Computed values

CoAl3O6 (space group R3), ion: Al, by: vacancy, directions: 3 | a search for hops corrected in HSE06 (with a learned potential, which alone relaxed some or all structures) (remark: here with no correction for the supercell's size) | migration barrier for Al by vacancies in all three directions, by HSE06 2.52 eV